* PtAgCu2 in R-3m: EAM (force field) shear modulus (VRH average) 43.31 GPa, Young's modulus (Voigt–Reuss–Hill average) 116.5 GPa, second-order elastic constant C11 210.2 GPa, second-order elastic constant C12 105.2 GPa, second-order elastic constant C13 72.74 GPa, second-order elastic constant C33 207.7 GPa
* LuCr2Fe2Ge2 in Pnnm: PBE total magnetic moment per atom 0.00 μ_B/atom
* Ge3Si in P3m1, -1.5% uniaxial strain along [0001]: LDA (remark: without LO-TO splitting) highest Γ-point phonon frequency 409 cm⁻¹
* CaO6SrZr2 in Cmmm: MS2 (remark: doubtful: it includes the strain energy of another functional's geometry) heat of formation -3.44 eV per atom
* AuMn3Zn4 in Cmmm: WC total magnetic moment per atom 1.11 μ_B/atom
* HfO8TiZr2 in C2/m: PBEsol lattice constant a 9.529 Å, unit-cell parameter b 6.322 Å, lattice parameter c 4.788 Å, D_calc 6.180 g/cm^3, average nearest-neighbour interatomic distance 2.012 Å, lattice angle β of the conventional cell 90.18 degrees
* AgCu2Ni in F-43m: LDA heat of formation 0.16 eV per atom
* GeO8Si2Sn in P2/m: PBE εs 13.3
* KAgF2 in P-3m1: r2SCAN (remark: doubtful) orientationally averaged effective hole mass (harmonic average) 6.804 mₑ
* Ga4PAs2Sb in Cm: PBEsol (remark: without LO-TO splitting) highest Γ-point phonon frequency 346 cm⁻¹
* CuIn4AuSn4 in C2, +0.75% biaxial strain in the (001) plane: PBEsol (remark: doubtful: the k-mesh, or the interpolation on it, may be too coarse) D(E) averaged from about 0.2 eV below to about 0.2 eV above EF 0.386 states/eV per atom
* Si2Ta2Ti3W in Pm: MACE-MPA-0 (machine-learned potential) heat of formation -0.21 eV per atom